First-principles data

DFT (r2SCAN) run on Ni2Cu5 (#12), (1 0 0)-oriented surface, thickness t = 4.1 Å finished: work function = 4.54 eV
PBE+D3(BJ) run on W2SSe3 (#156), Bi on the W site (Bi_W) (next to 6 Se), x_Bi = 12.5% finished: lattice constant a = 3.336 Å, lattice constant c = 12.54 Å, mean distance from the doped site to its 6 nearest neighbours = 2.755 Å, change in volume per atom = 4.792 %